With r²SCAN, we obtain for Cr replacing Fe (CrFe) in Mn3FeP2 (Pm) (1 in every 4 substituted) (remark: doubtful) a cell length a of 6.078 Å, a b of 3.525 Å, a length of lattice vector c of 6.905 Å, an average nearest-neighbor distance at the 4-coordinate dopant site of 2.286 Å and an atomic volume change ΔΩ/Ω_0 of 2.263 %.
Calculations on the Cs2MgCl4 (100) surface (I4/mmm) (5.1 Å thick layer) with r²SCAN yield a CBM depth below vacuum of 0.91 eV.
With GGA-PBEsol, we obtain for a neutral Hg antisite on the Zn site (HgZn) (site 4 of 5) in HgZn5S6 (P3m1) (48 atoms per supercell) an average outward displacement of the defect's nearest neighbors of 0.160 Å and a displacement d_max of the most displaced host atom of 0.216 Å.
With GGA-PBEsol, we obtain for AgAl (Pmmn) a density of electronic states g(E) within roughly 0.4 eV on either side of the Fermi level of 0.245 states/eV per atom.
Calculations on the (100) surface of HfGeO4 (P-421m) (6.9 Å film) with rSCAN yield a theoretical direct band gap of 3.878 eV.
With HSE, we obtain for the RbCrCl3 (100) surface (C2/c) (12.0 Å thick layer) (remark: not the ground state) a largest local magnetic moment (spin contribution) of 3.610 μ_B.
Calculations on the (10-11) surface of HfTi6Sn4 (R-3m) (4.8 Å film) with GGA-PBEsol yield a density of electronic states g(E) within roughly 0.2 eV on either side of the Fermi level of 0.943 states/eV per atom.
Calculations on Bi substituting for Li in LiLa2FeO6 (R-3) (1 in 4) with DD-PBE0 (remark: not the ground state) yield a theoretical energy separation between the highest filled and lowest empty states of 1.626 eV, a total magnetization of the cell of 14 μ_B and a largest local magnetic moment (spin contribution) of 3.296 μ_B.
With HSE, we obtain for Pd replacing Sc (PdSc) in thortveitite (Sc2Si2O7) (C2/m) (Pd doping level: 25%) a theoretical max. energy gap near E_F of 2.399 eV, a theoretical energy separation between the highest filled and lowest empty states of 1.983 eV, a total magnetization of the cell of 1 μ_B and a largest local magnetic moment (spin contribution) of 0.657 μ_B.
With HSEsol, we obtain for Ta2Ru3Rh3 (Pm) a theoretical VBM–CBM gap of 0.00 eV.
With r²SCAN, we obtain for RhCo (P4mm) a density of electronic states g(E) within roughly 0.2 eV on either side of the Fermi level of 1.073 states/eV per atom, a degree of spin polarisation around E_F of -27.08 % and a largest local magnetic moment (spin contribution) of 2.121 μ_B.
Calculations on BaSbP2 (C2/m) with MACE-MPA-0 (machine-learned potential) yield a Voigt–Reuss–Hill shear modulus of 15.64 GPa, a polycrystalline Young's modulus (Hill) of 40.29 GPa, a highest Gamma-point phonon wavenumber of the calculated cell of 307.2 cm-1, a ν_VRH of 0.288, a longitudinal wave speed c_L in a polycrystal of 3.335 km/s and an isotropic aggregate V_S of 1.821 km/s.
With GGA-PBEsol, we obtain for the CoAg2Al2 (100) surface (I4mm) (11.8 Å thick layer) a total magnetic moment per atom of 0.05 μB/atom.
With r²SCAN+D3(BJ), we obtain for Ta2WTe3S3 (Cm) a mean atomic volume of 22.8 A^3/atom.
With r²SCAN+SOC, we obtain for the Pd7Cu5 (100) surface (C2/m) (10.8 Å thick layer) (remark: doubtful: it includes the strain energy of another functional's geometry) a surface formation energy of 1.79 J m⁻².
Calculations on a neutral As interstitial (As_i) in Ga3BN2As2 (Cm) (pure-element reservoirs, 32-atom supercell) with r²SCAN yield a formation enthalpy of 3.28 eV.